* cubic La(111) covered by tetragonal Mo<sub>5</sub>Si<sub>3</sub>(110): r2SCAN+rVV10 work of separation 2.93 J m-2, minimum atom–atom distance between film and substrate 2.90 Å, work function difference (Mo<sub>5</sub>Si<sub>3</sub> minus La) 1.20 eV
* In0.625Al0.375As0.3125P0.6875/MgS0.6875Se0.3125 on GaAs(110): HSE06+SOC VBO (In<sub>0.625</sub>Al<sub>0.375</sub>As<sub>0.3125</sub>P<sub>0.6875</sub> − MgS<sub>0.6875</sub>Se<sub>0.3125</sub>) 1.86 eV, theoretical E<sub>g</sub>(In<sub>0.625</sub>Al<sub>0.375</sub>As<sub>0.3125</sub>P<sub>0.6875</sub>) 1.79 eV, theoretical E<sub>g</sub>(MgS<sub>0.6875</sub>Se<sub>0.3125</sub>) 3.99 eV
* P63/mmc MoSe2(0001) on Immm CsO(010): r2SCAN+rVV10 with HSE06 band edges VBO (MoSe<sub>2</sub> − CsO) -0.282 eV, CBO (MoSe<sub>2</sub> − CsO) -2.11 eV
* I-42d MgGeAs2(110) on Fm-3m Li2S(111): r2SCAN+rVV10 with HSE06 band edges VBO (MgGeAs<sub>2</sub> − Li<sub>2</sub>S) 0.666 eV, CBO (MgGeAs<sub>2</sub> − Li<sub>2</sub>S) -2.15 eV